Calculated properties

| compound | system | method | remark | result |
|---|---|---|---|---|
| Ge(100)-(2×1), with one H on each dimer atom | O atom (in O2; bonded to O, and to Ge of the surface; one of 2 alike) of reacted O2 (inserted into a surface Ge-Ge bond), coverage 0.78 per nm² | r2SCAN on r2SCAN+rVV10 geometries | other products may be lower; less sure, as electrons probably drifted into a level that the hole pulls down | final-state Bader charge of O, including the core-hole charge -0.39 e; extra electrons in the adsorbate's Bader volumes with the core hole relative to the ground state (overestimate of charge transfer) 0.61 |
| monoclinic hafnium oxide | S substituting for O next to Mg substituting for Hf, charge +1, spin 1/2, on the O site with 3 Hf at a mean 2.08 Å, about C1 symmetry, nucleus: Hf with 7 O at 2.02 to 2.25 Å and 1 S at 3.15 Å, 3.15 Å from the atom with the most spin | PBEsol on HSE06 geometries | this charge is never the stable one | net unpaired spin inside the atomic Voronoi polyhedron 0.004 electrons |